Calculated properties

Task: estimate the r²SCAN+rVV10 result for CsLuHf2O6 (space group Immm, #71).
Answer: magnetic moment 0.00 μB per atom